Simulation summary

When the reaction HCl(g) → Cl(surface) + 1/2 H2(g) on clean p(2×2)-reconstructed Si(100) surface with asymmetric (buckled) dimers after uptake of 1.7 Cl atoms/nm² (surface area of 1.18 nm² per cell) is calculated with HSE06//r²SCAN+rVV10 (remark: r2SCAN+rVV10 missed its lab check on metals), the avg. reaction energy, zero to current coverage is -1.69 eV. When the reaction HF(g) → HF(surface, split or whole) on H-capped Si₀.₅Ge₀.₅(100)-(2×1) (one H per dimer atom) after uptake of 2.4 HF per nm² (surface area of 1.23 nm² per cell) is calculated with HSE06//r²SCAN+rVV10 (remark: r2SCAN+rVV10 missed its lab check on metals; a rebuilt layer, which a real surface needn't reach; one random arrangement of the alloy), the avg. reaction energy, zero to current coverage is -1.20 eV and the average reaction energy from 1.6 per nm² to this coverage is -1.51 eV. We ran r²SCAN+rVV10 on the reaction OH(surface) + HF(g) → F(surface) + H2O(g) on amorphous HfO₂ with 1.7 F per nm² put in place of OH, relative to a starting surface with 6.7 OH per nm² (surface area of 1.20 nm² per cell) (remark: not checked against measurements; one patch of a glass that a learned potential made) and found that its avg. reaction energy, zero to current coverage is -0.62 eV and its average reaction energy from 0.8 per nm² to this coverage is -0.49 eV. When the reaction O(g) → O(surface) on initially bare Cu(111), after adsorbing 13.7 O per nm² (0.66 nm² cell) is calculated with RPBE//r²SCAN+rVV10 (remark: r2SCAN+rVV10 missed its lab check; a rebuilt layer, which a real surface needn't reach), the avg. reaction energy, zero to current coverage is -3.88 eV. We ran rev-vdW-DF2//r²SCAN+rVV10 on the reaction S(g) → S(surface) on S/NiAl(110) with 13.0 S atoms nm⁻² adsorbed on the originally clean surface (surface area of 0.92 nm² per cell) (remark: r2SCAN+rVV10 missed its lab check; a rebuilt layer, which a real surface needn't reach) and found that its avg. reaction energy, zero to current coverage is -4.35 eV. When the reaction 1/2 Br2(g) → Br(surface) on clean p(2×2)-reconstructed Ge(100) surface with asymmetric (buckled) dimers after uptake of 1.6 Br atoms/nm² (surface area of 1.28 nm² per cell) is calculated with rev-vdW-DF2//r²SCAN+rVV10 (remark: r2SCAN+rVV10 missed its lab check on metals), the avg. reaction energy, zero to current coverage is -1.78 eV. When the reaction O(surface) + 2 HF(g) → 2 F(surface) + H2O(g) on (111) surface of cubic bixbyite In₂O₃, initially clean, after substitution of 2 F for each of 0.6 O atoms per nm² (surface area of 1.78 nm² per cell) is calculated with rev-vdW-DF2//r²SCAN+rVV10 (remark: not checked against measurements), the avg. reaction energy, zero to current coverage is -1.99 eV. When the reaction HF(g) → HF(surface, split or whole) on initially bare α-Al2O3(0001), after adsorbing 5.1 HF per nm² (1.37 nm² cell) is calculated with HSE06//r²SCAN+rVV10 (remark: not checked against measurements; a rebuilt layer, which a real surface needn't reach), the avg. reaction energy, zero to current coverage is -2.10 eV and the average reaction energy from 2.9 per nm² to this coverage is -1.99 eV. When the reaction OH(surface) + 1/2 Cl2(g) → Cl(surface) + 1/2 O2(g) + 1/2 H2(g) on β-Si₃N₄(0001) with 6.0 OH and 6.0 NH per nm², in which Cl has replaced 2.0 OH per nm² (surface area of 1.50 nm² per cell) is calculated with rev-vdW-DF2//r²SCAN+rVV10 (remark: not checked against measurements; the starting surface has a lower form), the avg. reaction energy, zero to current coverage is 1.80 eV. When the reaction H2S(g) → S(surface) + H2(g) on initially bare Al(111), after adsorbing 1.2 S per nm² (0.83 nm² cell) is calculated with rev-vdW-DF2//r²SCAN+rVV10 (remark: r2SCAN+rVV10 missed its lab check), the avg. reaction energy, zero to current coverage is -1.84 eV. When the reaction O(surface) + Br2(g) → 2 Br(surface) + 1/2 O2(g) on rutile TiO₂ with 2.6 substitutions per nm² (2 Br for one O) on its originally clean (110) facet (surface area of 1.15 nm² per cell) is calculated with rev-vdW-DF2//r²SCAN+rVV10 (remark: not checked against measurements; a rebuilt layer, which a real surface needn't reach; sensitive to the slab's thickness), the avg. reaction energy, zero to current coverage is 0.64 eV. We ran RPBE//r²SCAN+rVV10 on the reaction H(g) → H(surface) on H/AlN(101̄0) with 2.2 H atoms nm⁻² adsorbed on the originally clean surface (surface area of 0.93 nm² per cell) (remark: not checked against measurements) and found that its avg. reaction energy, zero to current coverage is -2.98 eV. When the reaction O(surface) + F2(g) → 2 F(surface) + 1/2 O2(g) on initially clean α-MoO₃(010) after 1:2 replacement of oxygen by fluorine (3.1 O nm⁻² replaced) (surface area of 1.29 nm² per cell) is calculated with r²SCAN+rVV10 (remark: not checked against measurements; a rebuilt layer, which a real surface needn't reach; the slab may be too thin), the avg. reaction energy, zero to current coverage is -3.55 eV. We ran r²SCAN+rVV10 on the reaction OH(surface) + 1/2 F2(g) → F(surface) + 1/2 O2(g) + 1/2 H2(g) on OH-terminated β-Ga₂O₃(010) (5.8 terminal and 5.8 bridging groups per nm²) after exchange of 2.9 OH groups per nm² for fluorine (surface area of 1.37 nm² per cell) (remark: not checked against measurements) and found that its avg. reaction energy, zero to current coverage is -0.74 eV. We ran HSE06//r²SCAN+rVV10 on the reaction OH(surface) + HF(g) → F(surface) + H2O(g) on α-cristobalite SiO₂(101) bearing 4.9 single silanols per nm², after substitution of 3.7 OH per nm² by F (surface area of 1.63 nm² per cell) (remark: not checked against measurements) and found that its avg. reaction energy, zero to current coverage is -0.37 eV and its average reaction energy from 2.5 per nm² to this coverage is -0.36 eV. When the reaction 1/2 F2(g) → F(surface) on F/GaN(101̄0) with 18.3 F atoms nm⁻² adsorbed on the originally clean surface (surface area of 0.99 nm² per cell) is calculated with HSE06//r²SCAN+rVV10 (remark: not checked against measurements; a rebuilt layer, which a real surface needn't reach), the avg. reaction energy, zero to current coverage is -3.14 eV and the average reaction energy from 12.2 per nm² to this coverage is -3.11 eV. When the reaction HCl(g) → Cl(surface) + 1/2 H2(g) on initially bare InP(110), after adsorbing 2.7 Cl per nm² (1.47 nm² cell) is calculated with r²SCAN+rVV10 (remark: this method missed its lab check on metals; a rebuilt layer, which a real surface needn't reach), the avg. reaction energy, zero to current coverage is -0.92 eV. We ran rev-vdW-DF2//r²SCAN+rVV10 on the reaction OH(surface) + 1/2 Cl2(g) → Cl(surface) + 1/2 O2(g) + 1/2 H2(g) on hydroxylated wurtzite-structure ZnO(0001) with 5.6 bridging OH per nm², following replacement of 1.8 OH per nm² with Cl (surface area of 1.08 nm² per cell) (remark: not checked against measurements; a rebuilt layer, which a real surface needn't reach; the polar slab has an unscreened field) and found that its avg. reaction energy, zero to current coverage is 0.48 eV. We ran RPBE//r²SCAN+rVV10 on the reaction S(surface) + 1/2 F2(g) → F(surface) + 1/2 S2(g) on F-doped monolayer MoS₂, F substituting for S at 8.6 nm⁻² (surface area of 1.40 nm² per cell) (remark: not checked against measurements; a rebuilt layer, which a real surface needn't reach) and found that its avg. reaction energy, zero to current coverage is -0.58 eV. We ran RPBE//r²SCAN+rVV10 on the reaction HCl(g) → Cl(surface) + 1/2 H2(g) on Ru(0001) + 11.9 Cl/nm² (adsorbed on the bare surface) (surface area of 0.76 nm² per cell) (remark: r2SCAN+rVV10 missed its lab check) and found that its avg. reaction energy, zero to current coverage is -0.28 eV. We ran HSE06//r²SCAN+rVV10 on the reaction O(surface) + F2(g) → 2 F(surface) + 1/2 O2(g) on fluorinated MgO(111) surface (13.1 bridging F/nm²) after substitution of 1.1 O/nm² with 2 F per O (surface area of 0.92 nm² per cell) (remark: not checked against measurements; a rebuilt layer, which a real surface needn't reach) and found that its avg. reaction energy, zero to current coverage is -3.37 eV. We ran RPBE//r²SCAN+rVV10 on the reaction HCl(g) → HCl(surface, split or whole) on hydroxyl-terminated monoclinic ZrO₂(1̄11) with 4.5 bridging OH/nm², loaded with 4.5 HCl/nm² (surface area of 1.33 nm² per cell) (remark: not checked against measurements; a rebuilt layer, which a real surface needn't reach) and found that its avg. reaction energy, zero to current coverage is -0.86 eV and its average reaction energy from 3.0 per nm² to this coverage is -0.40 eV. When the reaction F(g) → F(surface) on initially bare Mo(100), after adsorbing 2.5 F per nm² (0.79 nm² cell) is calculated with rev-vdW-DF2//r²SCAN+rVV10 (remark: r2SCAN+rVV10 missed its lab check; a rebuilt layer, which a real surface needn't reach; r2SCAN+rVV10's magnetism here may be an artefact), the avg. reaction energy, zero to current coverage is -5.47 eV. When the reaction H(g) → H(surface) on Ni(110) + 11.8 H/nm² (adsorbed on the bare surface) (surface area of 0.68 nm² per cell) is calculated with rev-vdW-DF2//r²SCAN+rVV10 (remark: r2SCAN+rVV10 missed its lab check; its electronic state is in doubt), the avg. reaction energy, zero to current coverage is -2.86 eV.